Fe₃C₂ (space group Pnma, No. 62); r²SCAN (remark: doubtful: it includes the strain energy of another functional's geometry); formation energy from the elements: 0.28 eV per atom
Fe₉CoPd₂ (space group P4/mmm, No. 123); AM05 (remark: doubtful: it includes the strain energy of another functional's geometry); formation energy from the elements: 0.06 eV per atom
Lu₃PtNi₃Cd₈ (space group Fm-3m, No. 225); PBE; formation energy from the elements: -0.27 eV per atom
ZrHf₂Nb₂N₅ (space group Imm2, No. 44); PBE; formation energy from the elements: -1.40 eV per atom
Ti₃B₂Si (space group P6₃/mmc, No. 194); PET-MAD-S 1.6 (machine-learned potential); formation energy from the elements: -0.46 eV per atom
NbW₃Se₆Te₂ (space group Pm, No. 6); optB88-vdW; formation energy from the elements: -0.49 eV per atom
In₂AlGaSe₆ (space group R3, No. 146); MACE-MPA-0 (machine-learned potential); formation energy from the elements: -0.50 eV per atom
Ba₈NBi₄F (space group C2/m, No. 12); LDA; formation energy from the elements: -1.32 eV per atom
Ca2MnOsO6 (space group I4/m); PBE+U; formation energy from the elements: -2.39 eV per atom
Ag₂TaNbO₆ (space group R-3, No. 148); SevenNet-l3i5 (machine-learned potential); formation energy from the elements: -1.87 eV per atom
FePt₂Ni (space group P-6m2, No. 187); revPBE (remark: doubtful: it includes the strain energy of another functional's geometry); formation energy from the elements: -0.08 eV per atom
WMo₂VS₈ (space group P3m1, No. 156); PBE+D3(BJ); formation energy from the elements: -0.99 eV per atom
SnGeO4 (space group P-421m); r²SCAN; formation energy from the elements: -1.80 eV per atom
NaNiVF₆ (space group P4₂nm, No. 102); PBE+U; formation energy from the elements: -2.90 eV per atom
Na6CdCl8 (space group Fm-3m); PET-MAD-S 1.6 (machine-learned potential); formation energy from the elements: -1.97 eV per atom
Na₂Mg₂CO (space group R3m, No. 160); PBE; formation energy from the elements: -0.24 eV per atom
LiSbS₂ (space group P-3m1, No. 164); PBE; formation energy from the elements: -0.63 eV per atom
W₄PI (space group P4mm, No. 99); rev-vdW-DF2; formation energy from the elements: 0.20 eV per atom
AgAu₂ (space group I4/mmm, No. 139); PBEsol; formation energy from the elements: -0.04 eV per atom
ordered Ga₀.₈Al₀.₂N (space group I-4, No. 82); WC (remark: doubtful: it includes the strain energy of another functional's geometry); formation energy from the elements: -0.68 eV per atom
ordered Cd₀.₅Hg₀.₅S (space group R3m, No. 160); LDA (remark: doubtful: it includes the strain energy of another functional's geometry); formation energy from the elements: -0.28 eV per atom
Ba2SrTi3O9 (space group Pm); vdW-DF-cx (remark: doubtful: it includes the strain energy of another functional's geometry); formation energy from the elements: -3.59 eV per atom
Mg4SnSiO8 (space group P3m1); TPSS (remark: doubtful: it includes the strain energy of another functional's geometry); formation energy from the elements: -2.49 eV per atom
WTi3Te8 (space group Imm2); rev-vdW-DF2; formation energy from the elements: -0.44 eV per atom